[r²SCAN+rVV10] In2 cluster adsorbed on clean TaC(100), lowest total energy among the structures sampled, no cluster-surface reaction (remark: this method missed its lab check): binding energy per atom against isolated adatoms (positive if bound) = 0.27 eV, energy to detach one atom as an isolated adatom = 0.54 eV, binding energy per atom against free atoms (positive if bound) = 2.74 eV